Calculated properties

Q: What does MACE-MPA-0 (machine-learned potential) give for Ga2Al6Mn (No. 189)?
A: The single-crystal elastic constant C44 is 25.33 GPa, the VRH Poisson's ratio is 0.365, the longitudinal sound velocity v_l (polycrystalline) is 5.057 km/s, the transverse wave speed c_T in a polycrystalline solid is 2.331 km/s and the Θ_D (elastic) is 314.3 K.

Q: What does r2SCAN+SOC give for CoTi3Hf3SeS (No. 174)?
A: The atomic volume is 16 Å^3/atom.